{"compound": "Si–Cl bond cleavage by F⁻ in Si(SiH₃)₃–Cl (a cluster model of halogen-etched silicon) in aqueous solution", "system": "6 further explicit waters, etchant at 1 mol/L, associative path", "method": "ωB97M-V/SMD//B3LYP-D4", "remark": "this method missed its lab check; no saddle was found, so a constrained structure stands in for it", "electronic energy of TS2 (Si-Cl bond cleavage) relative to the separated reactants [kJ mol⁻¹]": -80.5}